Simulation summary

* TaMo3Se2S4Te2 in Cm: HISS (remark: doubtful: it includes the strain energy of another functional's geometry) mixing enthalpy with respect to Cm TaMo3Se6Te2 and Cm TaMo3S6Te2 -7.630 meV per atom